First-principles data

Zr2SSe3 [Pmn21]; r2SCAN+rVV10; hole mass (harmonic mean over directions): 0.309 m_e
V2MnBr6 [C2/m]; optB86b-vdW (remark: not the ground state; doubtful: the gap is so narrow that the bands may be inverted); hole mass (harmonic mean over directions): 5.145 m_e
GaSi2GeC3N [Pm]; PBEsol; hole mass (harmonic mean over directions): 0.573 m_e; shear modulus (Hill average): 154.6 GPa; Young's modulus (Hill average): 370.7 GPa; highest zone-centre vibration of the computed cell: 829.5 cm⁻¹; energy of mixing from GaSi3C3N and GaGe3C3N in the Pm structure: -12.77 meV/atom; Poisson's ratio (Hill average): 0.199
K4SnPbSe2Te2 [Pm]; PBEsol; hole mass (harmonic mean over directions): 0.499 m_e; energy of mixing from K2PbSeTe and K2SnSeTe in the P21/m structure: 0.429 meV/atom
YSi2TaO8 [I-4m2]; r2SCAN; hole mass (harmonic mean over directions): 2.464 m_e
Ca2HgBr6 [C2/m], atomically thin sheet, 4 layers; r2SCAN+D3(BJ) (remark: doubtful); hole mass (harmonic mean over directions): 0.852 m_e
Ga2SeSTe [Cc]; SG4; hole mass (harmonic mean over directions): 0.456 m_e; shear modulus (Hill average): 18.08 GPa; Young's modulus (Hill average): 43.58 GPa; highest zone-centre vibration of the computed cell: 353.0 cm⁻¹; energy of mixing from Ga2Se2Te and Ga2S2Te in the I41md structure: -0.135 meV/atom; Poisson's ratio (Hill average): 0.206
ordered Ga0.25Al0.75Sb0.25P0.25As0.5 [Amm2]; r2SCAN; hole mass (harmonic mean over directions): 0.201 m_e; shear modulus (Hill average): 43.23 GPa; Young's modulus (Hill average): 108.0 GPa; energy of mixing from GaAl3P2As2 and GaAl3Sb2As2 in the Amm2 structure: 13.00 meV/atom; Poisson's ratio (Hill average): 0.250; Vickers hardness (empirical estimate): 6.527 GPa
KI2 [C2/m]; PBEsol (remark: doubtful); hole mass (harmonic mean over directions): 2.131 m_e
LaBiO3 [Pnma]; r2SCAN; hole mass (harmonic mean over directions): 1.220 m_e
SnPbTi2O6 [I4mm]; TASK; hole mass (harmonic mean over directions): 0.781 m_e; median energy of the optical transitions: 7.595 eV
orthorhombic YAlO3; PBEsol; hole mass (harmonic mean over directions): 1.122 m_e
ordered Ba0.25Sr0.75S [P4/mmm]; PBEsol+D3(BJ); hole mass (harmonic mean over directions): 0.500 m_e
CaSn2Br6 [C2/m]; r2SCAN-L (remark: doubtful); hole mass (harmonic mean over directions): 0.954 m_e
ordered MgAl0.5Ga1.5Te4 [C2]; HSE06; hole mass (harmonic mean over directions): 0.348 m_e; energy of mixing from MgGa2Te4 and MgAl2Te4 in the I-4 structure: 0.668 meV/atom
Bi3Sb3Se4S2Te3 [P1]; HSE06+D3; hole mass (harmonic mean over directions): 0.872 m_e; energy of mixing from Bi6Se4S2Te3 and Sb6Se4S2Te3 in the P-1 structure: -2.136 meV/atom
CdSnSCl2 [Cmcm]; MS-B86bl; hole mass (harmonic mean over directions): 1.557 m_e
ordered Ba0.2Ca0.8Te0.2Se0.8 [C2/m]; AK13; hole mass (harmonic mean over directions): 0.677 m_e
ordered KCaAs0.25P0.75 [I4mm]; r2SCAN (remark: doubtful); hole mass (harmonic mean over directions): 1.469 m_e
La2GeI2 [R-3m], atomically thin sheet, 1 layer; r2SCAN+D3(BJ)-ATM (remark: doubtful); hole mass (harmonic mean over directions): 0.436 m_e
InAlGaAs2Sb [P1]; HSEsol; hole mass (harmonic mean over directions): 0.154 m_e; energy of mixing from InAl2As2Sb and InGa2As2Sb in the Cm structure: 1.635 meV/atom
LiBaBiI3Cl3 [P1]; PBEsol; hole mass (harmonic mean over directions): 0.648 m_e; shear modulus (Hill average): 6.74 GPa; Young's modulus (Hill average): 18.25 GPa; highest zone-centre vibration of the computed cell: 272.8 cm⁻¹; Poisson's ratio (Hill average): 0.354; longitudinal speed of sound in a polycrystal: 2.556 km/s
AgBiSF2 [Cmcm]; r2SCAN; hole mass (harmonic mean over directions): 1.539 m_e
ordered ZnS0.4Te0.6 [I-4m2]; r2SCAN+rVV10; hole mass (harmonic mean over directions): 0.293 m_e
Cs2SnBr3ClI2 [Fmm2]; SCAN+rVV10 (remark: doubtful); hole mass (harmonic mean over directions): 1.102 m_e
GeO [Pca21], atomically thin sheet, 2 layers; LDA; hole mass (harmonic mean over directions): 2.522 m_e
K2SCl4Br2 [I4/m]; r2SCAN; hole mass (harmonic mean over directions): 1.484 m_e
Cu2SiS3 [Imm2]; r2SCAN (remark: doubtful); hole mass (harmonic mean over directions): 1.204 m_e
GaAlBAs3 [Pm]; TM; hole mass (harmonic mean over directions): 0.197 m_e
Sc2SbAsS6 [Pm]; OFR2; hole mass (harmonic mean over directions): 0.806 m_e
Cs2PdH2 [Pnnm]; mTASK; hole mass (harmonic mean over directions): 2.626 m_e
kermesite (Sb2OS2) [P-1]; r2SCAN; hole mass (harmonic mean over directions): 1.035 m_e